## TaRu4Al3 (P4/mmm, no. 123)
HISS results
D(E) averaged from about 0.2 eV below to about 0.2 eV above E_F: 0.247 states/eV per atom
modulus of rigidity (Hill average): 143.9 GPa
polycrystalline Young's modulus (Hill): 363.7 GPa
C11: 462.4 GPa
C12: 158.4 GPa
C13: 145.9 GPa

## Zr2PtPd3Si4 (P-4m2, no. 115)
GGA-PBEsol results
D(E) averaged from about 0.2 eV below to about 0.2 eV above E_F: 0.469 states/eV per atom
modulus of rigidity (Hill average): 50.15 GPa
polycrystalline Young's modulus (Hill): 137.3 GPa
C11: 238.7 GPa
C12: 133.0 GPa
C13: 148.3 GPa

## Hf6CoSe2 (P-62m, no. 189), uniaxial [1-100] strain of +2.4%
GGA-PBEsol results
D(E) averaged from about 0.2 eV below to about 0.2 eV above E_F: 0.528 states/eV per atom
E_strain: 5.117 meV/atom
uniaxial stress (tension positive): 3.811 GPa

## ZrNi4S4 (I-42m, no. 121)
r²SCAN results
D(E) averaged from about 0.2 eV below to about 0.2 eV above E_F: 0.850 states/eV per atom
modulus of rigidity (Hill average): 22.99 GPa
polycrystalline Young's modulus (Hill): 64.40 GPa
C11: 144.6 GPa
C12: 80.64 GPa
C13: 94.84 GPa